NaTlRhMo2O3(PO4)3 [P1]; r²SCAN+U; energy of formation: -2.1 eV per atom
Y3MgSn2 [Pmmn, No. 59]; r2SCAN meta-GGA; energy of formation: -0.7 eV per atom
Ni4AlGeO8 [R3m]; r²SCAN+U; energy of formation: -1.7 eV per atom
FeNi2Al3As2 [Pc, No. 7]; r2SCAN meta-GGA; energy of formation: -0.2 eV per atom
CdZnTe2 [I-42d, No. 122]; r2SCAN meta-GGA; energy of formation: -0.6 eV per atom
SmMn2Ge2 [I4/mmm, No. 139]; r2SCAN meta-GGA; energy of formation: -0.6 eV per atom
TiSnWO7 [P21]; r²SCAN+rVV10; energy of formation: -2.5 eV per atom
Ca3NbO5 [P2_1/c, No. 14]; HSE06 hybrid DFT; energy of formation: -2.9 eV per atom
CaCu [P2_1/m, No. 11], spin-restricted; r2SCAN meta-GGA; energy of formation: -0.1 eV per atom
CoRhIr2 [P4/mmm, No. 123]; r2SCAN meta-GGA; energy of formation: 0.0 eV per atom
ScIn4N5 [Pm, No. 6]; r2SCAN meta-GGA; energy of formation: -0.4 eV per atom
half-Heusler CaAuBi; r²SCAN+rVV10; energy of formation: -0.8 eV per atom
NbV2Mn4Ga [I4/mmm, No. 139]; r2SCAN meta-GGA; energy of formation: -0.2 eV per atom
Li6Ta3Cl13 [Fm-3m, No. 225]; r2SCAN meta-GGA; energy of formation: -1.7 eV per atom
Na2NiAlO4 [Imma, No. 74]; r2SCAN meta-GGA; energy of formation: -2.0 eV per atom
Zr3Sb2S8 [R-3m]; HSE06+D3; energy of formation: -1.1 eV per atom